First-principles data

- Pca2_1 ZrO2 (001) slab in vacuum (4 cation layers), polarization along c, 1 OH⁻ adsorbed on the positive surface and 1 H⁺ on the negative surface per 27 Å² cell: r²SCAN+rVV10 (remark: not checked against measurements) spacing between cation layers 1 and 2 (counted from the polarization's positive face) 2.439 Å, spacing between cation layers 2 and 3 (counted from the polarization's positive face) 2.546 Å, spacing between cation layers 3 and 4 (counted from the polarization's positive face) 2.497 Å
- m-Hf0.5Zr0.5O2 (110) slab in vacuum (P21/c, 8 cation layers), alternate-plane Hf/Zr ordering, ε_biaxial = -1.5%, bare surfaces: r²SCAN+rVV10 (remark: not checked against measurements) spacing between cation layers 1 and 2 (counted from the face with the higher vacuum level) 1.304 Å, spacing between cation layers 2 and 3 (counted from the face with the higher vacuum level) 2.261 Å, spacing between cation layers 3 and 4 (counted from the face with the higher vacuum level) 1.472 Å, spacing between cation layers 4 and 5 (counted from the face with the higher vacuum level) 2.167 Å, spacing between cation layers 5 and 6 (counted from the face with the higher vacuum level) 1.469 Å, spacing between cation layers 6 and 7 (counted from the face with the higher vacuum level) 2.257 Å